formula, symmetry, case, functional, remark, result
oxygen vacancy near the a-HfO2/a-InGaZnO4 interface, -, "0.0 Å into the amorphous HfO2 from interface 1, total charge +2, reaction: H in the O vacancy + H on a nearby anion → the vacancy + H2", r²SCAN, one path at one site in one model; may include a change elsewhere in the stack; not checked against measurements, E_TS − E_IS 1.17 eV
third intermediate in the aqueous cleavage of the Ge-O bond of GeCl2(OH)-OGeH3 (a cluster model of GeO2) by water, -, "3 further explicit waters, in pure water, associative path; at this point: adduct", ωB97M-V/SMD//B3LYP-D4, -, bond order (Wiberg) of the Ge–O linkage to the departing fragment 0.46; IAO charge on the central Ge atom 1.45 e; IAO partial charge of the leaving oxygen atom -0.78 e
gas-phase reaction Ge(NEt2)4 + NH3 → Ge(NH2)(NEt2)3 + HNEt2, -, -, ωB97M-V//PBE0-D3(BJ), not checked against measurements; the barrier from the reactants' complex may be much higher, "H_TS − ΣH(separated reactants) at 298 K, one step 144.4 kJ/mol; one-step Gibbs activation energy at 298 K and 1 bar with respect to the free reactants 196 kJ/mol; one-step Gibbs activation energy at 500 K and 1 bar with respect to the free reactants 230 kJ/mol; one-step Gibbs activation energy at 700 K and 1 bar with respect to the free reactants 262 kJ/mol"
O at the coincidence interface of Ru(0001) with O-terminated α-quartz SiO2(0001), -, "A = 0.82 nm² per solute, coincidence lattice of 13:4 surface meshes, azimuthal rotation 13.9°, SiO2 strained by -0.9% and -0.9%", RPBE, "the same calculation in r2SCAN missed its lab check; an idealized interface, with no sites tried inside the SiO2; the fracture surfaces are metastable; the bare oxygen-rich face may have a lower form", "Rice-Wang change in work of separation per solute atom, solute on the Ru fracture surface (negative if embrittling) -0.96 eV"
gas-phase dissociative electron attachment e⁻ + Ni(vtms)(CO)2 → Ni(CO)2⁻ + SiMe3(vinyl), -, vtms: vinyltrimethylsilane, PBE0-D3(BJ)//ωB97X-D3(BJ), not checked against measurements; the double hybrid and the other functionals disagree, thermochemical threshold E_th(0 K) 0.90 eV
low quartz (SiO2), -, arsenic interstitial defect (As_i), r²SCAN, -, Bader charge of the As atom in charge state +3 1.87 e; Bader charge of the As atom in charge state +2 1.26 e; Bader charge of the As atom in charge state 0 0.08 e; Bader charge of the As atom in charge state -1 -0.48 e; Bader charge of the As atom in charge state -2 -1.06 e; Bader charge of the As atom in charge state -3 -1.58 e
"(101) facet of anatase TiO2, fluorinated with 10.3 F per nm²", -, "reaction Ti(CH3)4* → Ti vacancy + Ti(CH3)4(g) at a top Ti atom (originally bonded to 4 O and 2 F), simulation cell with a 1.16 nm² cross-section parallel to the surface", HSE06-D3(BJ)//r²SCAN+rVV10, not checked against measurements; a state may be metastable, desorption energy of the volatile etch product 2.17 eV
GaSb, "F-43m, no. 216", "glide on (111) with slip vector 1/6[11-2], glide-set plane, 2% in-plane biaxial compression", HSE06 on r²SCAN geometries, not checked against measurements; the cell has little or no gap, "unstable stacking fault energy γ_usf with relaxation only normal to the slip plane 1213 mJ/m²; generalized stacking fault energy (GSFE) at the end of the slip path, relaxed only normal to the fault plane 41.7 mJ/m²"